Calculated properties

crystal	symmetry	case	method	remark	result
CoFeNi₂	P-3m1, no. 164	(11-20) surface, 6.2 Å thick	HSE06 hybrid DFT	doubtful: the run may have ended in a false, metastable or unconverged electronic or spin state	density of states within about 0.2 eV of the Fermi level 0.229 states/eV per atom; spin polarisation near the Fermi level -12.08 %
ZrCoGa2	Cmcm	-	DFT (PBEsol)	-	lowest optical phonon at the zone centre (negative if imaginary) 110.6 cm⁻¹
Hf₂MoN₂Ti	Amm2, no. 38	(010) surface, 14.9 Å thick	HSE06 hybrid DFT	-	density of states within about 0.2 eV of the Fermi level 0.391 states/eV per atom
BCNa	P6₃/mmc, no. 194	(11-20) surface, 4.2 Å thick	optB88-vdW	-	ionization energy 3.06 eV